Relaxed structures from a DFT study of N on Si's site near the interface of SiO2 on Si(001)

They can include metastable forms and reference structures, such as a clean host or a free molecule. Learned potentials proposed many of the starting structures, and made any amorphous part.

A periodic cell (H6NO86Si165, charge -2, net moment 1 μB), relaxed in r2SCAN:
258
Lattice="12.1738 0 0 0 12.1738 0 -0.3008 0.1299 29.8115" pbc="T T T"
Si 9.36 11.332 0.141
O 3.813 1.46 0.229
O 5.759 6.684 0.439
Si 2.283 0.913 0.52
Si 2.412 8.709 0.489
O 10.419 10.182 0.534
Si 5.208 2.218 0.649
Si 11.907 3.919 0.646
Si 11.64 7.708 0.613
Si 7.117 10.734 0.718
Si 7.412 6.857 0.776
O 9.914 0.441 0.944
Si 9.532 3.379 0.868
N 2.944 7.344 1.482
Si 4.543 6.564 1.596
Si 2.411 10.908 1.647
Si 6.095 0.318 1.926
Si 1.132 2.47 1.893
Si 12.096 5.879 1.891
Si 10.965 9.501 1.947
Si 4.694 4.137 1.968
Si 8.37 5.065 2.014
Si 7.356 8.784 2.07
Si 9.678 1.487 2.196
Si 1.872 6.798 2.877
Si 0.591 10.488 3.137
Si 4.226 11.59 3.114
Si 2.95 3.208 3.236
Si 10.267 5.597 3.344
Si 5.563 7.916 3.325
Si 7.846 0.748 3.428
Si 11.613 1.85 3.415
Si 6.612 4.315 3.375
Si 9.178 9.204 3.424
Si 1.233 8.58 4.42
Si 3.591 1.277 4.51
Si 2.46 5.085 4.523
Si 4.817 9.787 4.563
Si 10.926 3.746 4.665
Si 8.502 11.05 4.705
Si -0.002 12.18 4.688
Si 7.254 2.545 4.764
Si 6.184 6.17 4.752
Si 9.743 7.376 4.762
Si 0.621 4.434 5.932
Si 2.99 9.195 5.917
Si 1.831 0.681 5.977
Si 5.379 1.874 5.986
Si 4.26 5.585 5.983
Si 11.641 8.005 5.959
Si 6.638 10.387 5.987
Si 9.12 3.13 6.064
Si 7.949 6.757 6.136
Si 10.333 11.631 6.053
Si 6.029 0.053 7.344
Si 1.209 2.556 7.292
Si 4.812 3.723 7.338
Si 3.623 7.399 7.339
Si 2.408 11.014 7.326
Si 9.726 1.293 7.394
Si 0.004 6.186 7.362
Si 7.273 8.602 7.408
Si 10.957 9.79 7.373
Si 8.524 4.92 7.458
Si 7.868 0.674 8.712
Si 11.566 1.936 8.708
Si 3.005 3.122 8.714
Si 6.639 4.307 8.737
Si 1.819 6.77 8.729
Si 5.441 7.971 8.746
Si 0.593 10.437 8.728
Si 4.215 11.607 8.716
Si 10.365 5.554 8.759
Si 9.118 9.187 8.752
Si -0.021 0.105 10.08
Si 3.601 1.278 10.07
Si 7.265 2.489 10.102
Si 10.963 3.728 10.12
Si 2.42 4.937 10.101
Si 6.029 6.124 10.123
Si 9.694 7.341 10.124
Si 1.174 8.589 10.078
Si 4.826 9.798 10.098
Si 8.49 11.033 10.085
Si 5.426 1.869 11.439
Si 11.53 7.961 11.448
Si 2.996 9.167 11.438
Si 6.655 10.424 11.444
Si 10.311 11.668 11.433
Si 1.791 0.69 11.468
Si 9.101 3.131 11.453
Si 0.625 4.309 11.481
Si 4.214 5.522 11.516
Si 7.86 6.707 11.494
Si 6.03 0.068 12.822
Si 9.711 1.322 12.817
Si 4.835 3.658 12.846
Si 0.004 6.134 12.813
Si 7.222 8.573 12.777
Si 10.872 9.801 12.757
Si 2.37 10.988 12.765
Si 1.228 2.504 12.893
Si 8.48 4.889 12.913
Si 3.567 7.369 12.853
Si 9.023 9.225 14.115
Si 0.536 10.341 14.093
Si 4.175 11.571 14.142
Si 7.859 0.761 14.171
Si 11.531 1.916 14.211
Si 10.388 5.537 14.192
Si 5.409 7.998 14.168
Si 3.084 3.022 14.303
Si 6.606 4.241 14.28
Si 1.771 6.713 14.264
Si 9.739 7.427 15.443
Si -0.072 12.164 15.421
Si 5.996 6.176 15.497
Si 8.391 11.077 15.454
Si 10.946 3.723 15.63
Si 2.518 4.897 15.62
Si 1.077 8.559 15.57
Si 4.794 9.793 15.565
Si 3.615 1.11 15.654
Si 7.17 2.402 15.761
Si 7.96 6.605 16.66
Si 10.309 11.45 16.727
Si 1.795 0.097 16.82
Si 2.854 9.353 16.845
Si 6.457 10.93 16.8
Si 8.913 3.569 16.881
Si 0.69 4.314 16.939
Si 11.272 8.478 16.898
Si 5.558 1.051 17.04
Si 4.326 5.57 17.029
O 8.328 5.084 17.15
O 10.77 9.977 17.289
O 2.348 10.821 17.363
O 0.383 5.759 17.629
H 4.829 4.348 17.729
H 10.068 0.167 17.894
O 7.842 7.618 17.939
O 1.252 0.749 18.218
O 1.039 3.342 18.215
O 3.077 8.411 18.192
O 6.876 10.144 18.201
O 9.262 3.115 18.423
O 11.361 7.848 18.408
Si 4.136 7.271 18.69
Si 7.012 8.661 18.842
Si 11.707 6.347 18.865
O 5.527 8.048 19.016
Si 1.562 2.075 19.067
O 10.353 5.499 19.055
Si 4.59 1.328 19.247
O 3.171 2.162 19.282
Si 9.656 4.153 19.611
O 4.319 11.996 19.846
O 0.434 6.329 20.19
O 3.69 6.665 20.165
O 7.801 8.796 20.244
O 5.562 2.12 20.28
O 8.357 4.591 20.441
O 0.747 1.958 20.466
O 10.739 3.418 20.523
H 2.118 10.99 20.615
O 6.016 5.644 20.806
O 10.54 0.864 21.142
O 7.942 1.434 21.106
H 2.407 7.947 21.122
Si 3.45 11.358 21.086
Si 11.497 2.184 21.202
O 8.668 11.119 21.168
Si 4.664 6.281 21.431
Si 7.234 4.883 21.542
Si 6.507 1.997 21.586
Si 8.075 9.669 21.576
Si 9.067 0.42 21.672
Si 0.527 6.941 21.679
O 4.182 10.047 21.695
O 1.724 8.019 21.796
O 11.306 7.676 22.019
O 6.718 3.486 22.187
O 5.034 7.636 22.223
O 3.337 0.307 22.25
O 4.006 5.166 22.399
O 6.678 9.768 22.376
O 9.158 9.003 22.549
Si 5.186 9.194 22.623
O 5.835 1.039 22.721
O 11.729 2.628 22.741
O 0.721 5.684 22.674
O 7.737 5.842 22.747
O 9.843 4.479 23.242
Si 10.375 8.203 23.216
O 8.996 0.522 23.284
Si 4.304 1.062 23.302
O 3.869 2.613 23.298
Si 3.821 4.175 23.682
Si 10.941 3.475 23.88
Si 8.887 5.63 23.869
O 9.752 6.973 24.067
Si 1.011 5.298 24.215
O 11.259 9.094 24.239
O 4.88 9.335 24.214
O 2.364 4.449 24.296
O 11.261 0.13 24.453
Si 9.836 0.875 24.613
O 4.193 0.298 24.738
O -0.186 4.339 24.744
O 10.103 2.454 24.8
O 4.913 4.449 24.845
O 1.652 11.814 25.012
O 1.108 6.648 25.07
O 4.678 6.966 25.225
O 8.262 5.204 25.282
Si 5.326 8.421 25.488
O 6.958 8.453 25.601
Si 0.164 12.026 25.623
Si 3.026 12.134 25.832
O 9.032 0.401 25.902
Si 11.091 9.284 25.852
Si 4.775 5.557 26.037
O 9.485 9.351 26.046
O 11.826 10.652 26.337
O 0.237 1.178 26.568
Si 1.022 7.281 26.563
O 2.148 8.454 26.628
Si 7.97 9.258 26.591
O 2.838 1.299 26.717
O 11.748 8.038 26.653
Si 7.652 5.106 26.771
O 7.383 10.76 26.771
O 6.157 5.703 26.868
O 4.747 8.913 26.917
O 3.213 10.906 26.881
O 3.536 5.226 26.977
O 7.477 3.546 27.13
Si 8.223 12.082 27.19
Si 1.474 1.86 27.42
O 1.549 3.465 27.411
Si 3.255 9.354 27.378
O 1.213 6.108 27.645
O 7.242 1.049 27.761
O 8.615 5.92 27.796
Si 2.279 4.859 28.009
O 8.048 8.519 28.016
Si 7.251 2.549 28.376
O 9.269 11.694 28.355
Si 8.609 7.216 28.809
O 1.265 1.159 28.872
H -0.252 4.244 29.026
O 3.058 9.118 28.978
O 5.834 2.714 29.147
O 10.139 7.506 29.326
H 6.06 10.513 29.295
O 8.498 2.841 29.352
O 2.672 4.737 29.51
O 0.576 8.482 29.784

A periodic cell (H6NO86Si165, charge -2, net moment 1 μB), relaxed in r2SCAN:
258
Lattice="12.1738 0 0 0 12.1738 0 -0.3008 0.1299 29.8115" pbc="T T T"
O 1 8.229 0.062
Si 9.353 11.283 0.143
O 3.828 1.484 0.237
Si 2.546 8.778 0.419
Si 2.296 0.94 0.523
O 10.412 10.119 0.497
Si 5.259 2.198 0.614
Si 11.888 3.925 0.695
Si 11.709 7.626 0.665
Si 7.086 10.674 0.683
Si 9.522 3.353 0.934
O 9.887 0.361 1.005
Si 6.942 6.504 1.151
N 5.211 5.933 1.303
Si 2.398 10.934 1.673
Si 4.91 4.209 1.84
Si 3.884 7.129 1.756
Si 6.105 0.285 1.913
Si 1.155 2.496 1.908
Si 10.926 9.434 1.918
Si -0.015 5.838 2.001
Si 7.132 8.692 2.038
Si 9.685 1.444 2.228
Si 8.377 4.961 2.215
Si 3.022 3.332 3.146
Si 0.561 10.424 3.139
Si 4.206 11.646 3.138
Si 1.929 6.602 3.16
Si 9.059 9.104 3.339
Si 7.829 0.725 3.446
Si 11.632 1.825 3.43
Si 10.297 5.57 3.426
Si 5.314 8.116 3.386
Si 6.596 4.253 3.503
Si 3.592 1.361 4.473
Si 1.221 8.542 4.47
Si 10.908 3.687 4.717
Si 2.401 4.94 4.72
Si 6.023 6.217 4.701
Si 4.755 9.931 4.696
Si 8.47 10.986 4.67
Si -0.01 12.135 4.693
Si 7.212 2.47 4.85
Si 9.691 7.367 4.78
Si 1.825 0.688 5.96
Si 5.331 1.846 6.047
Si 11.596 7.995 5.985
Si 2.939 9.21 5.987
Si 6.633 10.412 6.045
Si 10.299 11.59 6.036
Si 9.088 3.096 6.101
Si 0.559 4.327 6.052
Si 4.22 5.562 6.066
Si 7.842 6.759 6.093
Si 5.999 0.047 7.412
Si 9.694 1.247 7.409
Si 1.17 2.48 7.372
Si 4.794 3.702 7.399
Si 8.46 4.924 7.438
Si -0.04 6.164 7.384
Si 3.583 7.396 7.386
Si 7.232 8.588 7.426
Si 10.923 9.778 7.396
Si 2.369 11.035 7.36
Si 7.845 0.665 8.753
Si 11.518 1.881 8.753
Si 2.976 3.097 8.757
Si 6.621 4.292 8.774
Si 10.306 5.547 8.757
Si 1.772 6.759 8.756
Si 5.409 7.962 8.779
Si 9.082 9.17 8.769
Si 0.552 10.443 8.752
Si 4.181 11.588 8.761
Si -0.062 0.078 10.134
Si 3.579 1.262 10.111
Si 7.252 2.48 10.137
Si 10.92 3.716 10.119
Si 2.385 4.925 10.124
Si 6.002 6.113 10.148
Si 9.659 7.328 10.142
Si 1.14 8.587 10.094
Si 4.795 9.781 10.135
Si 8.457 11.013 10.11
Si 1.763 0.675 11.498
Si 5.409 1.857 11.465
Si 9.082 3.124 11.482
Si 0.584 4.295 11.488
Si 4.184 5.51 11.534
Si 7.832 6.697 11.518
Si 11.498 7.952 11.462
Si 2.961 9.152 11.463
Si 6.627 10.409 11.472
Si 10.272 11.643 11.471
Si 6.01 0.056 12.845
Si 9.69 1.311 12.837
Si -0.021 6.125 12.82
Si 7.197 8.56 12.804
Si 10.841 9.78 12.786
Si 2.344 10.974 12.79
Si 1.201 2.497 12.907
Si 4.815 3.649 12.863
Si 8.457 4.884 12.935
Si 3.542 7.356 12.874
Si 8.998 9.207 14.144
Si 0.509 10.33 14.113
Si 7.841 0.749 14.185
Si 11.512 1.905 14.226
Si 10.368 5.533 14.204
Si 5.384 7.985 14.191
Si 4.154 11.558 14.158
Si 3.064 3.014 14.311
Si 6.584 4.234 14.297
Si 1.746 6.702 14.276
Si -0.093 12.156 15.441
Si 5.979 6.166 15.519
Si 9.722 7.413 15.47
Si 8.377 11.069 15.469
Si 10.935 3.719 15.634
Si 2.51 4.892 15.624
Si 1.058 8.55 15.585
Si 4.777 9.784 15.582
Si 3.597 1.105 15.659
Si 7.155 2.393 15.764
Si 7.945 6.585 16.682
Si 10.291 11.44 16.749
Si 1.78 0.095 16.83
Si 6.444 10.923 16.808
Si 8.904 3.553 16.876
Si 0.685 4.313 16.938
Si 11.259 8.47 16.917
Si 2.834 9.351 16.855
Si 5.548 1.045 17.03
Si 4.306 5.567 17.048
O 8.309 5.061 17.167
O 10.751 9.966 17.308
O 2.33 10.819 17.372
O 0.396 5.768 17.617
H 4.803 4.347 17.755
H 10.046 0.154 17.918
O 7.827 7.599 17.961
O 1.248 0.754 18.227
O 1.041 3.348 18.216
O 3.056 8.414 18.204
O 6.877 10.14 18.207
O 9.277 3.083 18.407
O 11.36 7.84 18.427
Si 4.12 7.281 18.701
Si 11.717 6.335 18.86
Si 7.005 8.658 18.851
O 10.371 5.471 19.024
O 5.512 8.062 19.018
Si 1.569 2.083 19.067
Si 4.604 1.341 19.229
O 3.179 2.165 19.277
Si 9.659 4.137 19.584
O 4.355 12.009 19.838
O 5.594 2.154 20.23
O 0.439 6.301 20.187
O 3.678 6.697 20.185
O 7.798 8.796 20.25
O 8.339 4.602 20.366
O 0.757 1.974 20.467
O 10.722 3.409 20.525
H 2.16 10.982 20.607
O 6 5.668 20.78
O 7.973 1.463 21.08
H 2.399 7.929 21.126
O 8.68 11.137 21.129
Si 3.48 11.389 21.083
O 10.561 0.861 21.151
Si 11.507 2.189 21.201
Si 4.675 6.329 21.438
Si 6.536 2.036 21.539
Si 7.242 4.915 21.483
Si 8.105 9.688 21.563
Si 9.077 0.43 21.656
Si 0.532 6.907 21.678
O 1.71 8.005 21.796
O 4.218 10.112 21.752
O 11.302 7.618 22.03
O 6.742 3.522 22.149
O 3.337 0.382 22.2
O 5.075 7.686 22.206
O 4.019 5.249 22.444
O 6.725 9.804 22.387
O 9.209 9.039 22.523
Si 5.236 9.233 22.641
O 5.848 1.084 22.665
O 11.747 2.638 22.735
O 0.751 5.643 22.66
O 7.783 5.891 22.654
Si 4.318 1.14 23.234
O 3.89 2.691 23.232
O 9.906 4.539 23.171
Si 10.392 8.209 23.214
O 8.979 0.513 23.27
Si 3.836 4.228 23.699
Si 10.944 3.499 23.85
Si 8.904 5.649 23.798
O 9.723 7.008 24.08
Si 1.015 5.294 24.214
O 11.308 9.096 24.212
O 4.963 9.338 24.237
O 2.384 4.476 24.339
O 11.258 0.205 24.434
Si 9.814 0.909 24.591
O 4.218 0.401 24.676
O 10.046 2.5 24.741
O -0.178 4.329 24.745
O 4.924 4.457 24.874
O 1.657 11.961 24.92
O 1.069 6.668 25.035
O 8.225 5.118 25.146
O 4.745 6.975 25.274
Si 5.397 8.431 25.519
Si 0.184 12.116 25.581
O 7.026 8.441 25.67
Si 3.037 12.239 25.742
Si 11.149 9.34 25.818
O 9.05 0.421 25.9
O 9.544 9.426 26.003
Si 4.837 5.559 26.078
O 11.898 10.712 26.275
Si 1.057 7.326 26.518
O 2.206 8.479 26.512
O 0.258 1.245 26.56
Si 8.06 9.269 26.619
O 2.857 1.362 26.691
Si 7.743 5.088 26.684
O 11.8 8.111 26.657
O 3.244 10.962 26.702
O 7.434 10.754 26.809
O 6.249 5.672 26.86
O 4.781 8.967 26.915
O 7.598 3.546 27.131
O 3.62 5.244 27.059
Si 8.259 12.094 27.197
Si 3.268 9.443 27.253
Si 1.502 1.91 27.422
O 1.594 3.515 27.46
O 8.83 5.96 27.527
O 1.27 6.167 27.609
O 7.275 1.058 27.759
Si 2.31 4.922 28.047
O 8.258 8.539 28.04
Si 7.288 2.559 28.367
O 9.3 11.722 28.374
Si 8.711 7.117 28.674
O 2.984 9.362 28.837
O 1.298 1.18 28.863
O 5.838 2.705 29.081
H -0.278 4.292 29.078
H 6.03 10.545 29.238
O 8.48 2.843 29.409
O 10.145 7.336 29.436
O 7.396 6.63 29.495
O 2.617 4.854 29.574

A periodic cell (H6NO86Si165, charge -3), relaxed in r2SCAN:
258
Lattice="12.1738 0 0 0 12.1738 0 -0.3008 0.1299 29.8115" pbc="T T T"
O 0.974 8.254 0.054
O 3.763 1.459 0.197
Si 9.316 11.307 0.158
Si 2.505 8.84 0.452
O 10.362 10.127 0.498
Si 2.233 0.924 0.553
Si 5.186 2.244 0.55
Si 11.791 3.925 0.715
Si 11.682 7.651 0.683
Si 7.037 10.733 0.681
Si 9.418 3.367 0.938
O 9.872 0.379 1.012
Si 4.319 4.385 1.123
N 5.075 6.037 1.138
Si 6.853 6.509 1.112
Si 2.343 10.957 1.697
Si 3.833 7.246 1.787
Si 6.051 0.358 1.907
Si 1.071 2.493 1.92
Si 10.881 9.454 1.927
Si 12.088 5.85 2.011
Si 7.079 8.71 1.997
Si 9.627 1.462 2.234
Si 8.209 4.926 2.232
Si 2.991 3.411 3.012
Si 4.168 11.68 3.129
Si 1.869 6.64 3.158
Si 0.506 10.448 3.151
Si 6.322 4.158 3.346
Si 9.001 9.112 3.323
Si 11.559 1.841 3.443
Si 10.188 5.562 3.397
Si 5.308 8.128 3.406
Si 7.772 0.766 3.455
Si 3.566 1.429 4.417
Si 1.167 8.567 4.478
Si 5.989 6.148 4.627
Si 10.861 3.715 4.715
Si 2.381 4.953 4.672
Si 4.72 9.954 4.687
Si 8.421 11.005 4.65
Si 12.123 12.16 4.7
Si 7.171 2.558 4.813
Si 9.634 7.37 4.76
Si 1.807 0.724 5.929
Si 5.312 1.871 6.014
Si 0.54 4.343 6.019
Si 4.189 5.574 6.033
Si 11.541 8.003 5.973
Si 2.904 9.226 5.978
Si 6.596 10.427 6.04
Si 10.254 11.6 6.028
Si 9.045 3.108 6.091
Si 7.78 6.746 6.052
Si 2.341 11.064 7.333
Si 5.964 0.072 7.393
Si 9.657 1.261 7.398
Si 1.142 2.5 7.352
Si 4.76 3.716 7.373
Si 8.427 4.938 7.424
Si -0.066 6.174 7.361
Si 3.554 7.404 7.361
Si 7.194 8.584 7.397
Si 10.881 9.787 7.386
Si 7.813 0.673 8.744
Si 11.491 1.889 8.735
Si 2.95 3.109 8.741
Si 10.28 5.553 8.739
Si 1.745 6.769 8.737
Si 0.526 10.454 8.73
Si 4.153 11.601 8.744
Si 6.589 4.3 8.757
Si 5.378 7.966 8.761
Si 9.041 9.169 8.753
Si -0.082 0.086 10.121
Si 3.556 1.274 10.102
Si 7.228 2.491 10.127
Si 10.898 3.724 10.106
Si 2.362 4.936 10.111
Si 5.98 6.12 10.137
Si 9.64 7.333 10.128
Si 1.121 8.598 10.08
Si 4.772 9.79 10.119
Si 8.431 11.016 10.098
Si 11.482 7.955 11.446
Si 1.746 0.677 11.49
Si 5.39 1.861 11.457
Si 9.064 3.124 11.47
Si 0.564 4.297 11.476
Si 4.165 5.512 11.524
Si 7.815 6.696 11.505
Si 2.946 9.156 11.453
Si 6.606 10.409 11.461
Si 10.255 11.642 11.457
Si 6.001 0.059 12.836
Si 9.68 1.312 12.826
Si -0.034 6.131 12.808
Si 7.188 8.56 12.792
Si 10.832 9.781 12.778
Si 2.334 10.979 12.784
Si 1.188 2.501 12.899
Si 4.802 3.654 12.853
Si 8.448 4.886 12.928
Si 3.534 7.36 12.864
Si 8.992 9.2 14.141
Si 0.501 10.327 14.111
Si 7.837 0.742 14.184
Si 11.504 1.899 14.226
Si 10.363 5.533 14.202
Si 5.38 7.982 14.186
Si 4.151 11.556 14.154
Si 3.056 3.011 14.307
Si 6.575 4.23 14.291
Si 1.738 6.701 14.267
Si -0.095 12.152 15.444
Si 5.986 6.165 15.515
Si 9.725 7.412 15.475
Si 8.382 11.062 15.468
Si 10.937 3.72 15.629
Si 2.509 4.895 15.616
Si 1.059 8.546 15.583
Si 4.782 9.783 15.58
Si 3.597 1.105 15.658
Si 7.16 2.389 15.759
Si 7.95 6.577 16.685
Si 1.786 0.081 16.821
Si 2.842 9.346 16.848
Si 6.452 10.914 16.809
Si 10.294 11.425 16.751
Si 8.907 3.551 16.866
Si 0.693 4.303 16.932
Si 11.268 8.464 16.923
Si 5.559 1.032 17.021
Si 4.311 5.566 17.04
O 8.314 5.057 17.191
O 10.756 9.957 17.333
O 2.336 10.809 17.381
O 0.416 5.744 17.653
H 4.809 4.358 17.77
H 10.043 0.136 17.923
O 7.833 7.58 17.979
O 1.262 0.733 18.232
O 1.058 3.331 18.209
O 3.071 8.417 18.211
O 6.89 10.129 18.216
O 9.289 3.076 18.402
O 11.384 7.83 18.44
Si 4.134 7.279 18.692
Si 11.73 6.326 18.877
Si 7.017 8.649 18.858
O 5.524 8.056 19.045
Si 1.585 2.067 19.055
O 10.377 5.471 19.051
Si 4.622 1.33 19.218
O 3.193 2.149 19.29
Si 9.666 4.125 19.577
O 4.378 12.003 19.855
O 5.609 2.139 20.236
O 0.436 6.281 20.224
O 3.688 6.696 20.187
O 7.815 8.781 20.266
O 8.347 4.576 20.375
O 0.771 1.962 20.46
O 10.723 3.391 20.526
H 2.185 10.965 20.621
O 6.016 5.666 20.794
O 7.994 1.464 21.1
H 2.419 7.919 21.101
O 8.678 11.129 21.124
Si 3.504 11.377 21.089
O 10.578 0.843 21.154
Si 11.522 2.174 21.186
Si 4.685 6.327 21.432
Si 6.548 2.027 21.541
Si 7.254 4.901 21.488
Si 8.126 9.676 21.573
Si 9.093 0.415 21.654
Si 0.553 6.922 21.695
O 1.741 8.011 21.781
O 4.251 10.105 21.765
O 11.332 7.647 22.048
O 3.354 0.359 22.223
O 6.743 3.513 22.159
O 5.081 7.67 22.229
O 4.022 5.241 22.434
O 6.754 9.774 22.416
O 9.249 9.068 22.549
O 5.868 1.072 22.675
O 11.777 2.626 22.722
O 0.778 5.698 22.731
O 7.807 5.869 22.663
Si 5.256 9.219 22.656
Si 4.339 1.127 23.242
O 3.91 2.679 23.233
O 9.956 4.542 23.169
Si 10.42 8.217 23.238
O 9.008 0.472 23.272
Si 3.861 4.217 23.685
Si 10.974 3.477 23.838
Si 8.94 5.638 23.796
O 9.741 7.006 24.08
Si 1.044 5.271 24.259
O 11.353 9.054 24.268
O 4.976 9.329 24.254
O 11.296 0.187 24.437
O 2.42 4.456 24.356
Si 9.845 0.883 24.583
O 4.24 0.413 24.699
O 10.064 2.478 24.716
O -0.143 4.282 24.755
O 4.963 4.458 24.849
O 1.686 11.95 24.946
O 8.284 5.097 25.15
O 1.113 6.575 25.182
O 4.747 6.977 25.302
Si 5.421 8.432 25.537
Si 0.209 12.105 25.596
O 7.052 8.423 25.66
Si 3.066 12.233 25.764
O 9.102 0.396 25.901
Si 11.198 9.305 25.875
Si 4.902 5.548 26.056
O 9.592 9.366 26.057
O -0.244 10.701 26.301
O 0.283 1.262 26.549
Si 1.129 7.299 26.627
O 2.272 8.445 26.563
Si 8.083 9.245 26.626
O 2.874 1.348 26.727
Si 7.795 5.073 26.687
O 11.874 8.092 26.735
O 3.283 10.95 26.71
O 6.303 5.676 26.835
O 7.467 10.736 26.767
O 4.825 8.966 26.944
O 7.616 3.535 27.118
O 3.717 5.176 27.079
Si 8.272 12.082 27.181
Si 3.313 9.445 27.298
Si 1.516 1.869 27.467
O 8.86 5.957 27.538
O 1.675 3.488 27.59
O 7.259 1.045 27.679
O 1.424 6.159 27.761
Si 2.437 4.876 28.054
O 8.222 8.525 28.051
Si 7.257 2.529 28.333
O 9.282 11.735 28.383
Si 8.695 7.11 28.694
O 1.239 1.129 28.874
O 2.991 9.39 28.868
O 5.781 2.654 28.986
H 11.856 4.309 29.106
H 6.011 10.618 29.213
O 8.412 2.795 29.413
O 10.127 7.359 29.435
O 7.37 6.603 29.477
O 2.907 4.766 29.595
